Computed values

formula  symmetry  system  theory  remark  largest shift of a host atom [Å]
fcc Ir  Fm-3m  neutral iridium self-interstitial (Ir<sub>i</sub>), 27-atom cell  r²SCAN  -  0.373
BaPt<sub>4</sub>Pd<sub>8</sub>  C2/m  neutral argon in an interstitial position (Ar<sub>i</sub>), 26-atom cell  r²SCAN  -  0.469
TaMo3  P4/mmm  neutral Mo vacancy (site 4 of 4), 32-atom cell  r²SCAN  -  0.057
MgCu<sub>6</sub>Al  P-6m2  neutral carbon in an interstitial position (C<sub>i</sub>), 24-atom cell  r²SCAN  -  0.253
ordered Hf<sub>3.5</sub>Zr<sub>0.5</sub>N<sub>3</sub>  Pm  neutral oxygen in an interstitial position (O<sub>i</sub>), 28-atom cell  r²SCAN  -  0.096
ordered Hf<sub>0.6</sub>Zr<sub>0.4</sub>S<sub>1.8</sub>Se<sub>0.2</sub>  P3m1  neutral selenium self-interstitial (Se<sub>i</sub>), 45-atom cell  r2SCAN+D3(BJ)  -  1.089
H2Cu3O2F4  P21/c  neutral O vacancy, 44-atom cell  r²SCAN  not the ground state  1.526
InGaBP<sub>3</sub>  Imm2  neutral indium self-interstitial (In<sub>i</sub>), 30-atom cell  r²SCAN  -  2.484